Computed values

When the reaction [C2H3O2]* + MoCp2H2 → H* + [C2H3O2]MoH(C5H5)2* (MoCp2H2 = bis(cyclopentadienyl)dihydridomolybdenum) at a full inhibitor layer of acetic acid (bound by AcOH → C2H3O2* + ½ H2; 7.4 per nm²), less one molecule per cell, on W (110), bare (1.48 nm² cell, gas at 10 Pa) is calculated with transition-state theory on r2SCAN+rVV10 (remark: not checked against measurements; from a constrained structure, not a true saddle; with estimated vibrations), the log10 of the prefactor of the reaction from the adsorbed state in s⁻¹ (250 °C) is 12.2 and the log10 of the rate constant of the reaction from the adsorbed state in s⁻¹ (250 °C) is -62.2. We ran r2SCAN-D4//ωB97X-D3(BJ) on the gas-phase ion-pair dissociation e⁻ + AuCl(PF₃) → Au(PF₃)⁺ + Cl⁻ + e⁻ (remark: not checked against measurements) and found that its thermochemical threshold energy at 0 K is 8.36 eV. When CH₄ adsorbed on fluorinated anatase TiO₂(101), with 5.2 terminal F and 5.2 bridging F per nm² (coverage 0.86 per nm², intact) is calculated with r2SCAN+rVV10 (remark: not checked against measurements), the adsorption energy (negative if bound) is -0.13 eV. We ran rev-vdW-DF2 on r2SCAN+rVV10 geometries on the reaction Si-H + NH3 → Si-NH2 + H2 of one molecule with one Si-H bond in hydrogenated amorphous silicon carbide (SiC:H) with 42% H (modelled as Si40C44H60) (at one 1.5 Å bond picked for a low transition state, with the attacked Si bonded to 1 H and 3 C, and the leaving H to 1 Si) (remark: the same calculation in r2SCAN+rVV10 missed its lab check on reaction energies; the glass is a bond-switching model) and found that its reaction energy (from the free gas and the empty glass, with the by-product removed to the gas, negative if favourable) is -0.34 eV.